Calculations on substitutional Bi on the Te site (next to 3 Cd and 1 Mg) in monoclinic ordered Mg0.25Cd0.75S0.75Te0.25 (Cm, no. 8) (1 in 4) with HSE06 hybrid DFT (remark: doubtful: a missing or small moment may come from starting with too little spin, or none) yield a calculated occupied-unoccupied gap of 0.000 eV, a total magnetization of the cell of 0.000 μ_B and a maximum local spin moment of 0.000 μ_B.
Calculations on the (010) surface of monoclinic Sc3TeSe (P2_1/m, no. 11) (3.9 Å film) with DFT-LDA yield a work function of 3.16 eV.
With PET-OMAD-S (machine-learned potential), we obtain for hexagonal Ru6GaGe (P-6m2, no. 187) (remark: doubtful: the cell and its end members may not have kept one structure) an excess enthalpy over a mechanical mixture of P63/mmc Ru3Ge and P63/mmc Ru3Ga of 0.717 meV per atom.
With PET-OMat-S (machine-learned potential), we obtain for the (110) surface of AgAuPdSn (F-43m) (9.2 Å film) (remark: doubtful: the cells may differ in a second way, such as a distortion that only some of them made, so their differences needn't come from the stated change) a surface formation energy of 0.63 J m⁻².
Calculations on orthorhombic ordered Cd0.5Hg0.5S0.5Se0.5 (Pmn2_1, no. 31) with HSE06 hybrid DFT yield a lattice constant a of 4.269 angstrom, a cell parameter along the b axis of 7.383 angstrom, a cell length c of 6.962 angstrom, a ρ_calc of 6.417 g cm⁻³, an average distance from each atom to its closest neighbor of 2.577 angstrom and a closest atom–atom distance of 2.546 angstrom.
With PET-OMat-S (machine-learned potential), we obtain for hexagonal TiMoSi (P-62m, no. 189) an average volume per atom of 15.2 Å^3/atom.
With evGW@r2SCAN, we obtain for monoclinic LiCu2TaSe3S (Cm, no. 8) a calculated band gap of 3.01 eV.
With SevenNet-0 (machine-learned potential), we obtain for substitutional Ga on the Si site (site 1 of 9) in monoclinic ordered Sn0.0625Ge0.375Si0.5625 (Pm, no. 6) (1 in 18) a ΔE_sub of 0.07 eV.
With PET-OMat-S (machine-learned potential), we obtain for substitutional Cu on the Ti site in L12 TiPd3 (1 in 8) a ΔE_sub of 1.74 eV.
Calculations on the (010) surface of monoclinic ordered In0.4Ga0.6As0.6Sb0.4 (Cm, no. 8) (8.5 Å film) with DFT (PBEsol) yield a surface formation energy of 0.51 J m⁻².
Calculations on substitutional Bi on the Mo site (site 1 of 2) in hexagonal TaMo3Se6Te2 (P-6m2, no. 187) (1 in 12) with r2SCAN+rVV10 (remark: doubtful: the cells may differ in a second way, such as a distortion that only some of them made, so their differences needn't come from the stated change) yield a density of states within about 0.4 eV of the Fermi energy of 0.354 states/eV per atom.
With GAM, we obtain for the (100) surface of HgP2 (Pna21) (14.7 Å film) (remark: doubtful: it includes the strain energy of another functional's geometry) a surface formation energy of 0.28 J m⁻².